Calculated properties

Ta4CN in P-3m1, (0001) surface by r²SCAN → work function φ 4.83 eV